Calculated properties

ωB97X-D3(BJ) run on gaseous TiF4⁺, doublet, cation of: titanium tetrafluoride finished: zero point energy (ZPE) = 0.221 eV, lowest normal-mode frequency (harmonic) = 50 cm-1, highest harmonic frequency ω_max = 909 cm-1
ωB97X-D3(BJ) run on gaseous Ir(thd)⁺, doublet, cation of: (2,2,6,6-tetramethyl-3,5-heptanedionato)iridium finished: zero point energy (ZPE) = 7.765 eV
ωB97X-D3(BJ) run on gaseous Ir(CO)(N2), name: carbonyl(dinitrogen)iridium finished: zero point energy (ZPE) = 0.447 eV, lowest normal-mode frequency (harmonic) = 70 cm-1, highest harmonic frequency ω_max = 2438 cm-1
ωB97X-D3(BJ) run on gaseous SOI2⁺, doublet, rearranged, cation of: diiodooxosulfur finished: zero point energy (ZPE) = 0.163 eV
ωB97X-D3(BJ) run on gaseous TiCp(NMe2)⁺, doublet, rearranged, cation of: (cyclopentadienyl)(dimethylamido)titanium finished: zero point energy (ZPE) = 4.560 eV
ωB97X-D3(BJ) run on gaseous ZnEt(SMe), name: ethyl(methanethiolato)zinc finished: zero point energy (ZPE) = 2.833 eV
ωB97X-D3(BJ) run on gaseous HfF, name: hafnium monofluoride finished: zero point energy (ZPE) = 0.041 eV, harmonic wavenumber (ωe) = 661 cm-1
ωB97X-D3(BJ) run on gaseous BCl2(NMe2), name: dichloro(dimethylamino)borane finished: zero point energy (ZPE) = 2.479 eV